Calculated properties

crystal	space group	system	theory	remark	result
AuAl2	Fm-3m	Co migration by the vacancy mechanism, on Al's site, paired with a vacancy of Al, rich limits set by the pure elements or spontaneous vacancies, ignoring other compounds	RPBE on r²SCAN geometries	the same calculation in r2SCAN missed its lab check; diffusion in real samples may be far faster	activation energy of diffusion with equilibrium vacancies, Au-rich 1.44 eV; activation energy of diffusion with equilibrium vacancies, Al-rich 2.06 eV
silicon	Fd3̄m, no. 227	Si-site O impurity at the Frank partial bounding an extrinsic stacking fault, Burgers vector 1/3⟨111⟩, line along ⟨110⟩, fault plane (111), core structure: 5/7 ring, with every atom fourfold, one defect per 15.4 Å of line	r2SCAN	not checked against measurements	Fermi level above the bulk VBM at which the defect in the bulk changes between charge states 0 and -1 0.55 eV
luzonite Ga₀.₇₅Al₀.₂₅As	-	Znᵢ, ordered alloy	r²SCAN with HSE06 band edges	a lower state may be missing	zero-phonon line for hole capture in charge state +1 0.92 eV; reorganization energy for hole capture by the q = +1 defect 0.11 eV; photoluminescence linewidth at 300 K for recombination of a valence-band hole with the defect in charge state +1 0.18 eV
ordered AlSb₀.₇₅As₀.₂₅	P4̄3m, no. 215	C_Sb, ordered structure, atoms exchanged with the bulk elements	rev-vdW-DF2 with HSE06 band edges	not checked against measurements	defect formation energy E^f for a mid-gap Fermi level 1.07 eV; thermodynamically stable charge state at E_F = E_VBM + E_g/2 -1 e
amorphous GeS₂ network	-	one CO2 molecule, deepest energy well in a single cell, centered 3.14 Å from the closest atom of the undisturbed matrix, with a closest contact of 3.13 Å between O and S	rev-vdW-DF2 on r²SCAN+rVV10 geometries	not checked against measurements; a learned potential made the glass	dissolution energy (referenced to the free gas, negative if favorable) -0.39 eV
a-InGaZnO (In:Ga:Zn = 1:1:2)	-	O atom (neighbours Ga at 1.90 Å (which has 4 O), Ga at 1.90 Å (4 O), Ga at 2.04 Å (4 O); 2.67 Å from the defect) at an O vacancy with one H 3.1 Å away (charge -1; as H on metal; the missing O was bonded to 2 Ga and 1 Zn; the metals nearest to the vacant site are In at 1.8 Å, Zn at 2.1 Å, Ga at 2.7 Å, In at 3.0 Å and Ga at 3.1 Å)	r²SCAN ΔSCF	not checked against measurements; a learned potential made the glass; it may ionize in a larger cell; metals trap two of the electrons, and in HSE06 such forms are almost never as stable as charge +1; without the cell's charged background, about 0.2 eV higher per unit of positive charge	oxygen 1s core-level binding energy minus its mean value in the film without defects 0.40 eV
dissociation of adsorbed PH₃ into adsorbed PH₂ and H on Rh(100)	-	-	harmonic transition-state theory on rev-vdW-DF2	this method missed its lab check on barriers; the saddle is mainly another motion than the bond's breaking	log10 k_f(200 °C) in s⁻¹ 12.0; log10 k_f(300 °C) in s⁻¹ 12.0; log10 k_f(400 °C) in s⁻¹ 12.1; log10 of the reverse rate coefficient in s⁻¹ per surface site at 300 °C, for unit coverages of the reacting species 4.3; log10 of the probability of reaction per surface impingement from the gas at 300 °C 0.0
amorphous gallium-zinc oxide (2:1 Ga:Zn)	-	O atom (bonded to 1 Ga and 2 Zn at 1.87 to 1.91 Å), sample 5, generated by quenching, no defect introduced	HSE06 on r²SCAN geometries	such values missed their lab check; a learned potential made the glass	¹⁷O QCC (C_Q) 5.75 MHz
gaseous IrCp(CO)(thf)	-	name: carbonyl(cyclopentadienyl)(tetrahydrofuran)iridium	G0W0@ωB97X-D3(BJ)//ωB97X-D3(BJ)	not checked against measurements	IE of occupied level 19, numbered from the top with degenerate levels merged 17.8 eV; IE of occupied level 20, numbered from the top with degenerate levels merged 17.8 eV; IE of occupied level 21, numbered from the top with degenerate levels merged 20.3 eV; IE of occupied level 22, numbered from the top with degenerate levels merged 20.6 eV; IE of occupied level 23, numbered from the top with degenerate levels merged 22.4 eV; IE of occupied level 24, numbered from the top with degenerate levels merged 24.4 eV
tungsten	Im3̄m, no. 229	periodically ordered alloy containing 1 Sc_W per 16 W lattice sites, uncharged W₁₅Sc ordered cell, symmetry Pm-3m, pulled along [100] under uniaxial stress	r2SCAN	-	d(W–W) (most elongated W–W bond, tensile strain ε = 12.5%) 3.664 Å; d(W–W) (most elongated W–W bond, tensile strain ε = 15%) 3.768 Å; d(W–W) (most elongated W–W bond, tensile strain ε = 17.5%) 3.878 Å; d(W–W) (most elongated W–W bond, tensile strain ε = 20%) 4.002 Å
anatase (titanium dioxide)	-	Ge_Ti, overall spin moment 1 μB when the defect charge is +1, 0 μB when it is 0	DD-r²SCAN	-	mass-weighted lattice relaxation ΔQ between the +1 and 0 charge states 2.40 amu^½ Å; max. atomic displacement, +1/0 0.20 Å
HfH(NH)* → HfH* + NH* on Hf/N-terminated HfN(100)	-	-	RPBE//rev-vdW-DF2	-	activation energy from the adsorbed reactant 2.40 eV
the reaction CH3CH2OH* → CH3CH2O* + H* on Ir(111) precovered with 1.9 (MeCp) per nm²	-	1.61 nm² cell	RPBE//rev-vdW-DF2	any barrier to entering the layer is left out	E_a,app (from the gas-phase reactant) 1.04 eV
magnesium oxide	-	Tc_Mg, overall spin moment 3 μB when the defect charge is +2, 2 μB when it is +1	HISS	such values missed their lab check	E_em^vert (e⁻ capture, initial q = +2) 3.15 eV; E_abs for electron photoemission to the conduction band from q = +1 (vertical) 5.67 eV; vertical transition energy for radiative hole capture, initial charge state +1 2.14 eV; vertical optical ionization energy, hole to the valence band, initial charge state +2 4.66 eV
β-silicon nitride	-	Mg_Si–Si_N complex, charge -1, C1 symmetry, local vibrational mode: the 2nd highest of 6, mostly of atoms other than the defect's Mg	r2SCAN	the structure may be metastable in r2SCAN	isotopic shift in harmonic frequency on replacing ¹⁴N with ¹⁵N at a site 1.92 Å from the defect's Mg -21.9 cm⁻¹
ordered Hf₀.₅Zr₀.₅O₂	Pc, no. 7	Zn_Hf, polar orthorhombic phase, Hf and Zr in alternate (001) planes, charge -1, spin 1/2, about C1 symmetry, nucleus: Zn with 6 O at 2.09 to 2.26 Å, part of the defect, 2.09 Å from the atom with the most spin	r²SCAN on HSE06 geometries	this charge is never the stable one; the isotropic part lacks core polarization	isotropic hyperfine coupling constant of ⁶⁷Zn -16.4 MHz; b(⁶⁷Zn) (hyperfine convention A∥ = a + 2b) 0.94 MHz
interstitial O at the coincidence interface of C54 TiSi2(001) with N-terminated TiN(111)	-	one solute atom per 1.38 nm², matched at 7:19 surface cells, rotated by 4.2°, TiN strained by -3.1% and -3.6%, with a the shortest axis and c the longest	RPBE	not checked against measurements; an idealized interface, with no sites tried inside the TiN	interstitial segregation energy from bulk TiSi₂ at the lowest-energy segregation site (negative if exothermic) -2.40 eV
initially clean Mo(100) surface with F at a coverage of 10.1 × 10¹⁴ cm⁻²	-	recoil ejection of F from the surface, F recoil perpendicular to and away from the surface, outermost site, 2 F–Mo surface bonds, cell area 0.79 nm², 0 K	r2SCAN	-	mean fluorine-molybdenum bond length to the surface before the kick 2.12 Å; pre-recoil Bader charge Q_B of the F that receives the kick -0.66 e; mean Bader charge on the bonded Mo neighbors before the kick 0.59 e
one adsorbed N atom on the bare (110) surface of InP	-	-	HSE06+D3(BJ)//r²SCAN+rVV10	not checked against measurements; the adatom is metastable, as it's lower once it enters or rearranges the surface	ΔE_ads from the free atom (negative = exothermic) -2.845 eV
aluminum nitride	-	Hf_Al–Ti_Al complex, charge +1, spin 1/2, about Cs symmetry, nucleus: Ti with 4 N at 1.94 to 2.08 Å, part of the defect and with the most spin	PBEsol on HSE06 geometries	transition-metal guests' couplings missed their lab check; much of the isotropic part may be the PAW potential's error; the orbital term is left out, and may be large	isotropic HFCC of titanium-47 24.6 MHz
rutile SnO2	P42/mnm	In on Sn's site next to In on Sn's site, charge +1, spin 3/2, about C1 symmetry, nucleus: Sn with 6 O at 2.00 to 2.13 Å, 2.13 Å from the atom with the most spin	DD-PBE0 on HSE06 geometries	a lower, rearranged state exists; a state with opposed spins is lower; the ground state is unsure; the isotropic part lacks core polarization	a_iso(¹¹⁹Sn) 48.0 MHz; A_dip(¹¹⁹Sn) (A∥ = A_iso + 2A_dip) 1.95 MHz
a-InGaZnO (In:Ga:Zn = 1:2:1)	-	O atom (of a hydroxyl; neighbours In at 2.17 Å (which has 5 O), In at 2.26 Å (6 O), Zn at 2.26 Å (5 O); H at 0.971 Å; 0.97 Å from the defect) at interstitial H (charge +1; as a hydroxyl; nearest metals In at 2.6 Å, Zn at 2.7 Å, In at 2.8 Å, Zn at 2.9 Å and In at 3.0 Å)	HSE06 ΔSCF on r²SCAN geometries	a learned potential made the glass; without the cell's charged background, about 0.2 eV higher per unit of positive charge	oxygen 1s core-level binding energy minus its mean value in the film without defects 1.59 eV
corundum (alumina)	-	Ca_Al–V_O complex, charge state -1	r2SCAN	such values missed their lab check	initial-state shift in O 1s core-electron binding energy (ΔCEBE) from its perfect-crystal value, for a single atom 2.4 Å from the defect center -0.92 eV; mean O 1s BE shift vs. defect-free bulk in the initial-state approximation (2 atoms 2.5 Å from the defect centre, lower-valued of 2 groups at this distance) -1.18 eV; initial-state O 1s core-level binding energy shift relative to the pristine crystal for an atom 2.5 Å from the defect center (higher value of 2 inequivalent site types at that distance) -0.99 eV; O 1s ΔBE (initial state, defective minus perfect crystal, 2-atom average at 2.7 Å from the defect center) -0.18 eV; initial-state shift in O 1s core-electron binding energy (ΔCEBE) from its perfect-crystal value, for a single atom 2.8 Å from the defect center -0.26 eV; initial-state shift in O 1s core-electron binding energy (ΔCEBE) from its perfect-crystal value, for a single atom 2.9 Å from the defect center -0.35 eV
pristine Ru(0001) slab	-	band of the rock of CH3 bonded to N (mixed with the antisymmetric N-C stretch of CH3 bonded to N; the 3rd highest in wavenumber of 4 such; one mode per cell) at the reacting site after the step Hf(NMe2)4 → Hf(NMe2)3* + NMe2*, slab model with a cell area of 1.0 nm²	PBEsol	not checked against measurements; the product may have lower forms	absolute IR intensity A per cell (E-field perpendicular to the surface) 0.0 km/mol
gallium arsenide	F4̄3m, no. 216	Sb replacing As at a full screw dislocation, Burgers vector 1/2⟨110⟩, line along ⟨110⟩, core structure: glide set, reconstructed with a double period, one defect per 16.0 Å of line	dielectric-dependent r²SCAN hybrid on r²SCAN geometries	the same calculation in r2SCAN missed its lab check in Si	binding energy to the dislocation in charge state 0 (positive = attractive) 0.36 eV
first transition state of Ta-O bond breaking in the wet etching of Ta₂O₅ by aqueous HF₂⁻ (cluster model TaO(OH)₂-OTaO(OH)₂)	-	3 further explicit waters, etchant at 1 mol/L, a path on which the metal first binds the new group; at this point: Ta-F forms and H transfer	B3LYP-D4/C-PCM	-	tantalum–oxygen separation along the bond to the leaving group 2.106 Å; imag. freq. (abs. value) 84 cm⁻¹; internuclear distance of the nascent Ta–F bond 3.032 Å; forming bond–leaving group bond angle 77 °
C dangling bond (backed by three Si, a C adatom over a second-layer C) with added OH near the interface of SiO2 on the polar faces of 4H-SiC	-	depth 0.4 Å from interface 1 into amorphous SiO₂, 4H-SiC Si face (0001)	r2SCAN	one site in one model; the site was built around H, so may be tight; a lower structure may be missing; its depth differs with its charge; not checked against measurements	E_bind (>0 = bound) relative to free OH•, charge 0 before and after 4.11 eV; binding energy (positive if bound) relative to a free OH radical (Fermi level at mid-gap of 4H-SiC) 3.41 eV; binding energy (positive if bound) relative to a free OH radical (Fermi level at the CBM of 4H-SiC) 4.11 eV
low-density a-InGaZnO₄ (ρ = 5.53 g/cm³)	-	O atom (bonded to 3 In and 1 Zn; 3.81 Å from the defect) at an O vacancy with one H 2.5 Å away (charge -1; as H on metal; the missing O was bonded to 4 In; the metals nearest to the vacant site are In at 1.9 Å, In at 2.0 Å, In at 2.5 Å, In at 2.7 Å and Ga at 3.6 Å)	r2SCAN	not checked against measurements; a learned potential made the glass; metals trap two of the electrons, and in HSE06 such forms are almost never as stable as charge +1; includes a lasting rearrangement of the glass; without the cell's charged background, about 0.2 eV higher per unit of positive charge; with the core hole its sign may differ	O 1s binding energy shift in the initial-state approximation, relative to the O mean in the pristine film 0.72 eV; initial-state O 1s core-level binding energy shift relative to the same atom in the defect-free structure 0.32 eV
the second transition state in the aqueous cleavage of the Si-O bond of Si(OH)2F-OSi(OH)3 (a cluster model of SiO2) by H3PO4	-	1 further explicit water, etchant at 1 mol/L, associative path; at this point: H transfer	B3LYP-D4/C-PCM	-	silicon–oxygen separation along the bond to the leaving group 1.878 Å; imag. freq. (abs. value) 550 cm⁻¹
boron nitride	F4̄3m, no. 216	Feᵢ, +1 charge state with 1 unpaired e⁻, excluding scattering by free carriers	HSE06 (partly with r²SCAN force constants) + T-matrix and Boltzmann transport	the same calculation in r2SCAN missed its lab check on dopants that give free carriers; the defect's scattering is probably a little low; leaves out scattering by the defect's spin or reorientation; from a small supercell, whose images affect the defect strongly; rough, as a distortion around the defect is nearly unstable	concentration of defects at which the phonon thermal conductivity at 300 K falls by 10% 1.3e+18 cm^-3; concentration of defects at which the phonon thermal conductivity at 300 K falls by 50% 1.9e+19 cm^-3
beta-gallium oxide	-	P_O, on the O site with 4 Ga neighbours at a mean 2.01 Å, and after taking an electron on the O site with 3 Ga neighbours at a mean 1.87 Å, net spin 0 μB at charge +7 and 1 μB at charge +6	r2SCAN	it has rearranged away from the named sites; the same atoms are lower as another defect; one charge is never the lowest (negative U); an unsure charge correction; from an extrapolated curve; such values missed their lab check	relaxation energy in charge state +6, from the equilibrium geometry of charge state +7 2.56 eV
gas-phase dissociative ionization e⁻ + P(NMe2) → P + NMe2⁺ (rearranged) + 2 e⁻	-	-	CCSD(T)//ωB97X-D3(BJ)	not checked against measurements; spin-contaminated	0 K thermochemical threshold energy 8.50 eV